First-principles data

We ran AM05 on the (100) surface of Ag2AlF5 [Immm] (9.2 Å film) and found that its electron affinity (EA) is 4.37 eV.